Computed values

1. YAsO3 (R3m): PBEsol heat of formation -2.45 eV atom⁻¹
2. Ag3SbTe4 (I-42m): PBEsol heat of formation 0.03 eV atom⁻¹
3. Cu2GaBS4 (I-4): r2SCAN+SOC heat of formation -0.59 eV atom⁻¹
4. Ti3Pd3GeSi2 (P-62m): r2SCAN heat of formation -0.79 eV atom⁻¹